DFT results

We ran Stillinger-Weber (force field) on ordered ZnS₀.₅Te₀.₅ in #160 (ε_biax = +1.6% in the (0001) plane, all other strains zero) and found that its energy relative to the unstrained cell is 9.272 meV/atom and its mean in-plane stress, positive in tension is 3.577 GPa.
When AgGaOS in Pmm2 (-2.4% biaxial strain in the (010) plane) is calculated with PW91, the density of states within about 0.2 eV of the Fermi level is 0.135 states/eV per atom, the energy relative to the unstrained cell is 9.572 meV/atom and the mean in-plane stress, positive in tension is -3.596 GPa.
We ran PBE on AuBi₃ in #225 (remark: doubtful) and found that its density of states within about 0.2 eV of the Fermi level is 0.668 states/eV per atom and its mean Fermi velocity is 7.308 10⁵ m/s.
We ran PET-OMat-S (machine-learned potential) on MgAg2La in Fm-3m and found that its volume is 23.9 Å³ per atom.
When ordered MgS₀.₂₅Se₀.₂₅Te₀.₅ in #111 is calculated with SCAN, the volume is 28.5 Å³ per atom.
We ran MACE-MPA-0 (machine-learned potential) on ordered InP₀.₅Sb₀.₅ in #156 and found that its shear modulus (Hill average) is 19.69 GPa, its Young's modulus (Hill average) is 52.19 GPa, its elastic constant C11 is 75.09 GPa, its elastic constant C12 is 41.07 GPa, its elastic constant C13 is 29.90 GPa and its elastic constant C33 is 95.82 GPa.
We ran LDA on CrCoSeTe in #156 and found that its magnetic moment is 1.09 μB per atom.
We ran GFN1-xTB (tight binding) on wurtzite GaP in P63mc (-0.5% uniaxial strain along [11-20]) and found that its lowest optical phonon at the zone centre (negative if imaginary) is 71.52 cm⁻¹.